We ran r²SCAN on LuPtIn (P-62m) and found that its Bader volume averaged over Lu sites is 14.8 Å3, its Bader volume averaged over Pt sites is 27.0 Å3 and its Bader volume averaged over In sites is 20.5 Å3.

When MgTiPd4Zn2 (P4/mmm, tetragonal) is calculated with r²SCAN, the Bader volume averaged over Mg sites is 5.2 Å3, the Bader volume averaged over Ti sites is 9.7 Å3, the Bader volume averaged over Pd sites is 19.4 Å3 and the Bader volume averaged over Zn sites is 12.4 Å3.